Q: What does r2SCAN meta-GGA give for Ir on a lattice site (Ir_Ge) in Ge (germanium) (at the measured lattice, charge -1, atom: Ge with 1 Ir at 2.37 Å and 3 Ge at 2.43 Å, 2.4 Å from the defect) (remark: the ground state's spin is unsure)?
A: The ground-state partial charge on germanium from Bader analysis is 0.03 e and the Δq_Bader(Ge) relative to the pristine bulk is 0.03 e.